Formula  Case  Method  Remark  Result
hydroxylated monoclinic HfO2(-111), with 2.3 terminal OH, 2.3 bridging OH and 2.3 H2O per nm²  one impact of a neutral 50 eV Ar atom, incident along the normal, aimed at a point 0.1 Å from the highest Hf atom, on a line that passes 1.78 Å from O 1.0 Å below the top and 0.10 Å from Hf 2.1 Å below the top, slab at 0 K, depths below the host's highest atom, negative above it  r2SCAN molecular dynamics  the pseudopotentials make the closest collision's repulsion too high; the total energy wasn't well conserved; one trajectory, not a mean  ΔPE at 419.8 fs 12.55 eV
rutile magnesium difluoride  W_i  hybrid DFT (HSE06)  a lower state may be missing; spin-orbit coupling matters here, and is left out; less sure for a partly filled d or f shell; a charge may not be stable; the host's gap may be too narrow; this method missed its lab check  ε(2+/3+) − E_v 6.04 eV; E_c − ε(2+/3+) 3.43 eV; ε(+/2+) − E_v 6.24 eV; E_c − ε(+/2+) 3.22 eV; ε(2−/−) − E_v 9.36 eV; E_c − ε(2−/−) 0.11 eV